First-principles data

When Pt₄Cu₂InGa [I4/mmm] is calculated with PET-OMat-S (machine-learned potential), the cell volume per atom is 15.1 Å3/atom.

When Ca₄NiO₆ [R3̄c] is calculated with DFT-LDA, the calculated electronic band gap is 1.20 eV.

When Ni₂Fe₂Co₂Pd [Pm] (Pm ordered phase, 46% dissimilar pairs) is calculated with GGA-PBEsol, the ΔH_f is 0.07 eV atom⁻¹.

When Al4GaNP4 [Imm2] (+1% uniaxial strain along [001]) is calculated with TASK (remark: doubtful: the differences between the cells may be largely numerical noise or rounding), the CBM effective mass is 0.30 m0.

We ran r2SCAN meta-GGA on SnGeSi2O8 [P3] and found that its CBM effective mass is 0.64 m0.

When ZnIn₄P₄Se [R3m] is calculated with HSE06 hybrid DFT, the calculated E_g^dir is 1.363 eV.

When PdPt₂AsTe [P2₁/m] is calculated with rMS-RPBEl, the average DOS within approximately ±0.2 eV of the Fermi level is 0.472 states/eV per atom.

We ran MS0 on CdCu₄O₅ [I4/mmm] (remark: doubtful: it includes the strain energy of another functional's geometry) and found that its ΔH_f is -0.54 eV atom⁻¹.

When Co₅NiSn₆ [Cmmm] is calculated with SOGGA11, the magnetization M is 0.17 μB/atom.

We ran SevenNet-l3i5 (machine-learned potential) on Sr₄PbS₅ [I4/mmm] and found that its ΔH_f is -1.83 eV atom⁻¹.

When Zr₄NiIrGe₂Si₂ [Cm] is calculated with r2SCAN meta-GGA, the cell volume per atom is 16.9 Å3/atom.

We ran GGA-PBEsol on Co₄Pd₃ [C2/m] (spin-polarized, FM) and found that its ΔH_f is 0.06 eV atom⁻¹.